When a ferroelectric o-phase (Pca21) Hf₀.₅Zr₀.₅O₂ (001) layer between two grounded W (110) contacts (8 cation planes thick, ordered alloy, bcc W strained to fit the film, abrupt single-domain model, polarization counted from cubic fluorite, with Ru in place of the metal of the electrode's first plane at its top interface, at the top electrode) is calculated with PBEsol on r2SCAN+rVV10 geometries (remark: the same calculation in r2SCAN+rVV10 missed its lab check; an electrode reconstructed; includes any change in the interface's bonding), the change in the electron barrier on polarization switching (pointing away from the electrode minus toward it) is -0.50 eV. When a short-circuited Pt(111)/Hf₀.₅Zr₀.₅O₂(111)/Pt(111) capacitor with the film in the ferroelectric Pca2_1 phase (6 cation planes thick, ordered alloy, fcc Pt strained to fit the film, abrupt single-domain model, polarization counted from cubic fluorite, with 1/2 N added for each outermost cation at its top interface, at the bottom electrode) is calculated with TASK on r2SCAN+rVV10 geometries (remark: the same calculation in r2SCAN+rVV10 missed its lab check; an electrode reconstructed; includes any change in the interface's bonding), the change in the electron barrier on polarization switching (pointing away from the electrode minus toward it) is -0.01 eV.